First-principles data

1. Mg2HfZn9 (R-3m): r2SCAN meta-GGA ⟨V_Bader⟩(Mg) 6.4 Å^3, ⟨V_Bader⟩(Hf) 17.6 Å^3, ⟨V_Bader⟩(Zn) 17.4 Å^3
2. VNi15Al4 (P4/mmm): r2SCAN meta-GGA ⟨V_Bader⟩(V) 8.9 Å^3, ⟨V_Bader⟩(Ni) 12.6 Å^3, ⟨V_Bader⟩(Al) 5.0 Å^3
3. RuPO4 (Cmcm): r2SCAN meta-GGA ⟨V_Bader⟩(Ru) 12.0 Å^3, ⟨V_Bader⟩(P) 2.9 Å^3, ⟨V_Bader⟩(O) 12.7 Å^3
4. Sr5Sn2 (Ibam): r2SCAN meta-GGA ⟨V_Bader⟩(Sr) 27.8 Å^3, ⟨V_Bader⟩(Sn) 66.3 Å^3
5. CaCo2B6 (Immm): r2SCAN meta-GGA ⟨V_Bader⟩(Ca) 11.2 Å^3, ⟨V_Bader⟩(Co) 9.5 Å^3, ⟨V_Bader⟩(B) 8.1 Å^3
6. YPd9Sn2 (P4/mmm): r2SCAN meta-GGA ⟨V_Bader⟩(Y) 13.1 Å^3, ⟨V_Bader⟩(Pd) 17.0 Å^3, ⟨V_Bader⟩(Sn) 15.6 Å^3
7. Ti2MnIr (P4/mmm): r2SCAN meta-GGA ⟨V_Bader⟩(Ti) 9.2 Å^3, ⟨V_Bader⟩(Mn) 15.1 Å^3, ⟨V_Bader⟩(Ir) 22.3 Å^3
8. RhCu6Zn (P-6m2): r2SCAN meta-GGA ⟨V_Bader⟩(Rh) 15.6 Å^3, ⟨V_Bader⟩(Cu) 11.5 Å^3, ⟨V_Bader⟩(Zn) 11.7 Å^3
9. InGa2I3 (I4/mmm): r²SCAN+rVV10 ⟨V_Bader⟩(In) 30.0 Å^3, ⟨V_Bader⟩(Ga) 25.4 Å^3, ⟨V_Bader⟩(I) 46.3 Å^3
10. Na2AgSbCl8 (P2/m): r²SCAN+rVV10 ⟨V_Bader⟩(Na) 9.7 Å^3, ⟨V_Bader⟩(Ag) 23.0 Å^3, ⟨V_Bader⟩(Sb) 12.4 Å^3, ⟨V_Bader⟩(Cl) 32.3 Å^3
11. Ti2FeSb (P2_1/m): r2SCAN meta-GGA ⟨V_Bader⟩(Ti) 11.8 Å^3, ⟨V_Bader⟩(Fe) 16.5 Å^3, ⟨V_Bader⟩(Sb) 26.1 Å^3
12. Sr5Mg18Si13 (P-62m): r2SCAN meta-GGA ⟨V_Bader⟩(Sr) 20.2 Å^3, ⟨V_Bader⟩(Mg) 7.1 Å^3, ⟨V_Bader⟩(Si) 42.8 Å^3